Within HSE06, Mg2ZnBN3 (P63/mmc) is found to have a calculated minimum vertical band gap of 2.103 eV and a hole effective mass mh* harmonically averaged over directions of 0.510 m0.
Nb2AuC (P63/mmc) was studied in MS-B86bl, where its electronic density of states near the Fermi level (within about 0.2 eV) equals 0.520 states/eV per atom.
Within r²SCAN, In3SnBi (P21/m) is found to have an average volume per atom of 28.8 Å^3/atom.
NiAlSn (F-43m) (on the lattice of NiAlGe) was studied in MACE-MPA-0 (machine-learned potential), where its longitudinal sound velocity vl (polycrystalline) equals 6.253 km/s, its polycrystalline transverse sound velocity equals 2.928 km/s and its Debye temperature ΘD from the average sound velocity equals 396.6 K.
Within SevenNet-l3i5 (machine-learned potential), Pb7S2SeTe4 (R3m) is found to have a heat of formation of -0.46 eV atom⁻¹.
CBr3F (Pnma) (at 6 GPa) was studied in rVV10 (remark: doubtful), where its hole effective mass mh* harmonically averaged over directions equals 1.425 m0.
InSnSb (I4mm) was studied in GGA-PBEsol, where its electronic density of states near the Fermi level (within about 0.2 eV) equals 0.536 states/eV per atom, its avg. Fermi velocity vF equals 10.51 10⁵ m/s, its C11 equals 16.84 GPa, its C12 equals 61.38 GPa, its C13 equals 51.80 GPa and its C33 equals 45.80 GPa.
Within PET-OMAD-S (machine-learned potential), ordered Ga0.2Al0.8As (I-4m2) is found to have an average volume per atom of 22.9 Å^3/atom.
Ni3Ag2Cu2 (I4mm) was studied in r²SCAN, where its total magnetic moment per atom equals 0.21 Bohr magnetons per atom.
ordered Ca0.5Sr0.5ZnSn (P-3m1) (cell parameters taken from BaSrZn2Sn2) was studied in vdW-DF3-opt2, where its calculated energy gap equals 0.00 eV.
Within r2SCAN+D3(BJ), CuSiO3 (Pmma) (under biaxial strain of -1.6% in the (001) plane) (remark: not the ground state) is found to have a total magnetic moment per atom of 0.20 Bohr magnetons per atom.
Mg3Y3RhCuZn (P-62m) was studied in GAM, where its electronic density of states near the Fermi level (within about 0.4 eV) equals 0.722 states/eV per atom.
TlCu7O4 (C2/m) was studied in rSCAN, where its calculated minimum vertical band gap equals 0.820 eV.
Al5InP2As4 (P3m1) (-1% uniaxial strain along [1-100]) was studied in HSE06, where its electron effective mass equals 0.33 m0.
Within TASK, ordered YGa0.5Al0.5N2 (C2/m) (+1% uniaxial strain parallel to [010]) is found to have a hole effective mass mh* harmonically averaged over directions of 0.606 m0.
Ba2CoCuN (P4/mmm) (cell parameters taken from Ba2CoAuN) was studied in GGA-PBEsol, where its C33 equals 239.8 GPa, its C44 equals 16.91 GPa, its Poisson's ratio (Voigt–Reuss–Hill average) equals 0.283, its longitudinal sound velocity vl (polycrystalline) equals 4.007 km/s, its polycrystalline transverse sound velocity equals 2.205 km/s and its Debye temperature ΘD from the average sound velocity equals 259.4 K.
Mo3Ge (Pm-3m) was studied in LDA, where its electronic density of states near the Fermi level (within about 0.2 eV) equals 0.932 states/eV per atom and its avg. Fermi velocity vF equals 4.012 10⁵ m/s.
SrLiTeF (P4/nmm) was studied in HSE06, where its heat of formation equals -2.47 eV atom⁻¹.
BaCu2SnGe (I4mm) (under biaxial strain of +2.4% in the (001) plane) was studied in MACE-MPA-0 (machine-learned potential), where its average volume per atom equals 23.0 Å^3/atom.
Ni2AuCuSn4 (P-3m1) was studied in PET-OMat-S (machine-learned potential), where its incompressibility equals 94 GPa.
Within r²SCAN, Cs4K2SbP (P-6m2) is found to have a heat of formation of -0.43 eV atom⁻¹.
Within r²SCAN, MoTiSe4 (Cmmm) is found to have an average volume per atom of 22.1 Å^3/atom.
Ru5CoNi2 (I4/mmm) (at 8 gigapascals) was studied in r²SCAN, where its ΔV/V equals -2.645 %.
Within r²SCAN, MnFe5Pd2 (Pmmm) (under biaxial strain of -1% in the (001) plane) is found to have an a of 4.093 Å, a b-axis lattice constant of 4.148 Å, a unit-cell edge length c of 6.213 Å, a volumetric mass density of 8.611 g/cm³, a mean nearest-neighbour distance of 2.546 Å and a minimum distance from Fe to its nearest neighbors of 2.512 Å.
Within r²SCAN, MnSb2O6 (P42/mnm) (remark: not the ground state) is found to have a heat of formation of -1.75 eV atom⁻¹.
Cd3Mg3S4Se2 (C2/m) was studied in HSE06, where its volumetric mass density equals 4.847 g/cm³, its mean nearest-neighbour distance equals 2.646 Å, its a equals 16.70 Å, its b-axis lattice constant equals 3.826 Å, its unit-cell edge length c equals 7.674 Å and its β (conventional cell) equals 103.3 deg.
ZnCdMnNbO6 (P1) (collinear AFM, moments changing sign from one (001) plane to the next) was studied in r²SCAN, where its average volume per atom equals 11.3 Å^3/atom.
Within GGA-PBEsol, rocksaline MgWN2 is found to have a calculated minimum vertical band gap of 1.728 eV.
Within GGA-PBEsol, InSnP (I4mm) is found to have a volumetric mass density of 6.600 g/cm³, a mean nearest-neighbour distance of 2.894 Å, an a of 3.463 Å, a unit-cell edge length c of 11.10 Å and an average P-site bond length (12 nearest neighbors) of 3.104 Å.
Within HISS+SOC, BaSrZrTaO6 (P42/mmc) is found to have an electronic density of states near the Fermi level (within about 0.4 eV) of 0.176 states/eV per atom.
ScMnNi4 (F-43m) was studied in SevenNet-0 (machine-learned potential), where its average volume per atom equals 13.0 Å^3/atom.
Within OFR2, Hf5C4O (Immm) is found to have an electronic density of states near the Fermi level (within about 0.2 eV) of 0.184 states/eV per atom.